Computed values

Compound; Symmetry; System; Functional; Remark; Result
Ba2Cl2O2Zn; C2/m; -; r²SCAN+D3(BJ)-ATM; doubtful; hole mass (harmonic mean over directions) 3.203 m_e
Au2SnZn; Pm; -; r2SCAN; -; calculated band gap 0.0 eV
Cd3S4Sr; P4/mmm; -; r2SCAN; -; hole mass (harmonic mean over directions) 0.687 m_e
alpha-carbon tetrafluoride; C2/c; at 2 GPa; HSE06+D3; -; calculated smallest direct gap 12.36 eV
Ag3CuNi2Sn2; Amm2; -; r2SCAN; -; "lattice constant a 4.479 Å; lattice constant b 5.859 Å; lattice constant c 9.713 Å; density 9.667 g/cm³; mean distance to the nearest neighbour 2.714 Å"
C6CaMgN6O6Sr; R3; -; MACE-MPA-0 (machine-learned potential); -; bulk modulus 77 GPa
ZrNiCu4; F-43m; -; PET-OMat-S (machine-learned potential); without LO-TO splitting; highest zone-center phonon 357 cm⁻¹
In3Pd2; P-3m1; -; PET-OMat-S (machine-learned potential); -; volume 21 Å³ per atom
Pb3S5Sn2; Immm; -; AM05; -; formation energy -0.4 eV per atom
HfZrTa2Si2; I4mm; -; PET-OMAD-S (machine-learned potential); -; formation energy -0.7 eV per atom
S4Se6Ti2V3; P3m1; -; rVV10; -; "density of states within about 0.4 eV of the Fermi level 0.594 states/eV per atom; spin polarisation near the Fermi level 37.65 %; shear modulus (Hill average) 24.13 GPa; Young's modulus (Hill average) 59.91 GPa; elastic constant C11 108.6 GPa; elastic constant C12 22.75 GPa"
BCaPd3; P4mm; +1.5% shear strain between [001] and [110]; PET-OMat-S (machine-learned potential); -; "energy relative to the unstrained cell 0.052 meV/atom; shear stress 0.051 GPa"